First-principles data

rhombohedral LaZnPO (R-3m), -1.5% uniaxial strain along [11-20]
functional: DFT (PBEsol)
lowest q = 0 optical phonon frequency ν_opt (minus sign if imaginary): 70.39 cm^-1

V3Pb (Cmcm), on the lattice of Ti3Pb
functional: r2SCAN meta-GGA
lowest q = 0 optical phonon frequency ν_opt (minus sign if imaginary): -104.2 cm^-1

orthorhombic AsF3 (Ama2)
functional: HSE06+D3
lowest q = 0 optical phonon frequency ν_opt (minus sign if imaginary): 41.94 cm^-1

ZnSc2SnN4 (I-4)
functional: HSE06 hybrid DFT
lowest q = 0 optical phonon frequency ν_opt (minus sign if imaginary): 160.6 cm^-1